Computed values

(101)-oriented alpha-cristobalite SiO₂ with a silanol number of 4.9 OH/nm2 (all single silanols), reaction O-SnMe3* + H2O → O-SnMe2(OH)* + CH4 (co-reactant's ligand exchange; following O-H* + SnMe4 → O-SnMe3* + CH4; the grafted Sn is bonded to one O of the surface), 1.63 nm² cell; transition-state theory on HSE06-D3(BJ)//r2SCAN+rVV10 (remark: r2SCAN+rVV10 missed its lab check on barriers); log10 of the reaction rate per free site (s⁻¹) from the gas phase at 1 Torr and 100 °C: -10.2; log10 of the reaction rate per free site (s⁻¹) from the gas phase at 1 Torr and 200 °C: -7.6; log10 of the reaction rate per free site (s⁻¹) from the gas phase at 1 Torr and 300 °C: -5.9; log10 of the reaction rate per free site (s⁻¹) from the gas phase at 1 Torr and 400 °C: -4.7; log10 k for the surface reaction of the adsorbed reactant (k in s⁻¹, 100 °C): -7.7; log10 k for the surface reaction of the adsorbed reactant (k in s⁻¹, 200 °C): -3.3
otherwise H-covered Ge(001)-2×1, reaction GeH3SiH3(g) → GeH2SiH3* + H* (dissociative adsorption) at the two atoms of one dimer (bare Ge and bare Ge), 2.56 nm² cell; transition-state theory on RPBE//r2SCAN+rVV10 (remark: r2SCAN+rVV10 missed its lab check on barriers); log10 of the reaction rate per free site in s⁻¹ from the gas at 1 Torr and 300 °C: -4.5; log10 of the reaction rate per free site in s⁻¹ from the gas at 1 Torr and 400 °C: -3.6; log10 of the reaction rate per free site in s⁻¹ from the gas at 1 Torr and 500 °C: -2.9